SevenNet-l3i5 (machine-learned potential) run on BCo2 in Fddd, no. 70 (remark: without LO-TO splitting) finished: highest zone-center phonon frequency = 528 cm-1